Crystal & Symmetry & Case & Functional & Remark & Result & measured \\
\hline
PbMgS₂ & #166 & - & r2SCAN & - & lattice constant a 3.924 Å; lattice constant c 19.84 Å & - \\
IrGe2 & Fm-3m & Si substituting for Ge, 1 in 16 & GAM & - & density of states within about 0.4 eV of the Fermi level 0.429 states/eV per atom & - \\
ordered FrBr₀.₄I₀.₆ & #12 & - & r2SCAN & - & volume 58.1 Å³/atom & - \\
GaMn₂Mo & #225 & - & r2SCAN+SOC & doubtful & magnetic moment 1.37 μB/atom & - \\
In₃Sr₇O₂ & #10 & Bi_In (next to 2 In and 10 Sr), on 1 of 6 sublattice sites & r2SCAN+SOC & doubtful: it includes the strain energy of another functional's geometry & substitution energy -0.69 eV & - \\
CrIr4 & I4/m & - & LDA+SOC & - & density of states within about 0.2 eV of the Fermi level 0.971 states/eV per atom & - \\
Zn₄PdPt₃Ca₂ & #115 & Li_Zn (site 2 of 3), on 1 of 16 sublattice sites & r2SCAN & - & substitution energy 0.16 eV & - \\
Mo₂NbSe₆ & - & neutral V_Se (next to 1 Mo and 2 Nb) in a sheet, 27-atom host supercell & BEEF-vdW & doubtful & work function 5.55 eV & - \\
MgPt2Ga & P63/mmc & neutral C interstitial, 32-atom cell, from the pure elements & OFR2 & doubtful: it includes the strain energy of another functional's geometry & formation energy 2.46 eV & - \\
InLaCa₂Se₃S & #6 & - & PBEsol & - & shear modulus (Hill average) 23.17 GPa; Young's modulus (Hill average) 59.83 GPa; highest zone-centre vibration of the computed cell 222.1 cm⁻¹; energy of mixing from Ca2LaInSe4 and Ca2LaInS4 in the P2/m structure 1.374 meV/atom; Poisson's ratio (Hill average) 0.291; longitudinal speed of sound in a polycrystal 4.089 km/s & - \\
(110)-oriented AlFeMnW surface & #216 & 8.2 Å thick & PBEsol & - & work function 4.97 eV & - \\
(112̄0)-oriented Al₃Cu₄ surface & #160 & 4.1 Å thick & BLYP & doubtful & density of states within about 0.2 eV of the Fermi level 0.375 states/eV per atom & - \\
ScLuS₂Br₂ & - & I_Br (next to 2 Lu) in a sheet, on 1 of 12 sublattice sites & N12-SX & - & computed widest gap near the Fermi level 3.358 eV; computed gap between filled and empty levels 3.358 eV & - \\
Ga₂HgPo₄ & #82 & Pb_Ga (site 1 of 2), on 1 of 10 sublattice sites & LDA & - & computed widest gap near the Fermi level 0.264 eV; computed gap between filled and empty levels 0.000 eV & - \\
FeRuCrGe & #160 & Ga_Ge, on 1 of 8 sublattice sites & optPBE-vdW & - & computed gap between filled and empty levels 0.000 eV & - \\
NbWMo6 & P4/mmm & Bi substituting for W, 1 in 4 & PBEsol & doubtful & substitution energy 2.23 eV & - \\
rock-salt cadmium monosulfide & - & Lu_Cd, doped with 12.5% lutetium & HSE06 & - & computed widest gap near the Fermi level 1.255 eV; computed gap between filled and empty levels 0.000 eV & undoped CdS (hexagonal, P63mc): band gap = 2.42 eV \\
AuAgCa₂As₂ & - & (112̄0) slab, ≈9-Å-thick layer & LDA & - & electron affinity 3.73 eV & - \\
TiHf₂S₅Se & #8 & two-dimensional (2D) nanosheet, 1 ML & rVV10 & - & computed smallest direct gap 0.521 eV & - \\
CaFeNiAs2 & I-4m2 & (100) surface, 6.0 Å film & PET-OMat-S (machine-learned potential) & not the ground state & surface energy 1.00 J/m2 & - \\
hcp cobalt metal & #194 & Al_Co, on 1 of 36 sublattice sites & PBEsol & - & density of states within about 0.4 eV of the Fermi level 0.999 states/eV per atom; spin polarisation near the Fermi level -43.62 %; largest spin moment on one atom 1.653 μB & - \\
Hf₃CN₂ & #123 & neutral V_N (site 2 of 3), 48-atom supercell, referenced to the pure elements & r2SCAN+SOC & doubtful: it includes the strain energy of another functional's geometry & formation energy 3.43 eV & - \\
(100)-oriented Mn₂SrC₂ surface & #139 & 3.5 Å thick & PBEsol & - & density of states within about 0.2 eV of the Fermi level 0.658 states/eV per atom; spin polarisation near the Fermi level -3.19 %; largest spin moment on one atom 1.325 μB & - \\
(001)-oriented CrB-type yttrium monosilicide surface & - & 17.1 Å thick & v2-sregTM & - & density of states within about 0.2 eV of the Fermi level 0.564 states/eV per atom & - \\